DFT results

[PBE+D3(BJ)] NbPdSe6Ta (Cm), two-dimensional (2D) nanosheet, 2 monolayers: workfunction = 5.15 eV
[GGA-PBE] WTiSi2 (P-6m2), (010) surface, 4.5 Å film: workfunction = 3.79 eV
[GGA-PBE] HfSTe (P3m1), two-dimensional (2D) nanosheet, thickness 1 layer (remark: doubtful): workfunction = 4.81 eV
[HSE] BiSbSTe2, P substituting for Te (next to 2 Bi and 1 Sb) in a sheet, 12.5% P (remark: doubtful): workfunction = 5.34 eV
[PW91] BiPd (P63/mmc), (11-20) surface, 10.7 Å film: workfunction = 4.32 eV
[GGA-PBEsol] TiPtSi2 (Pmn21), (010) surface, 10.9 Å film: workfunction = 4.16 eV
[PBE+rVV10L] (010)-oriented ordered W0.5Mo0.5 surface (Cmmm), thickness t = 9.0 Å: workfunction = 4.89 eV
[r²SCAN] WMoS2Te2 (Cm), sheet, 2 layers (remark: doubtful): workfunction = 5.92 eV
[r²SCAN] (101)-oriented AuTl2 surface (I4/mcm), thickness t = 4.4 Å: workfunction = 3.70 eV
[GGA-PBE] (010)-oriented ordered Zr0.5Ti0.5Si surface (Pmc21), thickness t = 5.1 Å: workfunction = 4.01 eV
[PBE+D3(BJ)] NbS4W (Cm), two-dimensional (2D) nanosheet, 2 monolayers: workfunction = 5.92 eV
[LDA] WMoO6 (Amm2), sheet, 1 layer (remark: doubtful): workfunction = 8.30 eV
[GGA-PBE] (11-20)-oriented BaHfO2 surface (R3m), thickness t = 3.7 Å: workfunction = 2.08 eV
[LDA] C2As2Te, sheet: workfunction = 4.89 eV
[GGA-PBEsol] (11-20)-oriented CNZr2 surface (R-3m), thickness t = 9.8 Å: workfunction = 3.14 eV
[GGA-PBEsol] (10-10)-oriented CHfN2Zr2 surface (P-3m1), thickness t = 11.2 Å: workfunction = 3.58 eV
[GGA-PBE] (001)-oriented delta-NTi surface, thickness t = 6.4 Å: workfunction = 2.90 eV [lab value: NTi (Fm-3m): work function = 4.7 eV]
[GGA-PBEsol] (10-10)-oriented delta-AuSn surface, thickness t = 15.0 Å: workfunction = 4.25 eV
[PBEsol+D3] GaSbTe3 (R3m), sheet, 3 layers (remark: doubtful): workfunction = 5.01 eV
[GGA-PBEsol] B2 RuTi (Pm-3m), (110) surface, 10.9 Å film: workfunction = 4.57 eV
[r2SCAN+rVV10] (110)-oriented rocksalt CdO surface, thickness t = 6.6 Å: workfunction = 5.10 eV
[GGA-PBEsol] (010)-oriented Bi2Ir surface (P21/c), thickness t = 3.4 Å: workfunction = 4.36 eV
[r²SCAN] (001)-oriented FeNi surface (Pmma), thickness t = 4.3 Å: workfunction = 4.68 eV
[GGA-PBEsol] (100)-oriented Al2NiPt surface (I4/mmm), thickness t = 6.2 Å: workfunction = 4.87 eV